Calculated properties

According to DFT-r2SCAN, a (001)-oriented CuGaOS surface (P2_1/c, #14) (5.9 Å thick film) has an ionization energy of 5.97 eV.

At the DFT-r2SCAN level, the (010) surface of Hf3Pd2NiGaAl2 (Amm2) (12.2 Å film) shows a mean distance to the nearest neighbour of 2.598 Å, a distance between the film's outermost nuclei of 10.55 Å and a shortest distance between two atoms of 2.451 Å.